Calculated properties

ordered Hf₀.₅Zr₀.₅O₂ (Pc, no. 7), Pt-on-Hf substitution (Pt_Hf), polar orthorhombic phase, Hf and Zr in alternate (001) planes, charge -3, spin 1/2, about C1 symmetry by DD-PBE0 on HSE06 geometries (remark: this charge is never the stable one) => total hafnium spin population 0.01 electrons, total oxygen spin population 0.30 electrons, total platinum spin population 0.66 electrons, total zirconium spin population 0.03 electrons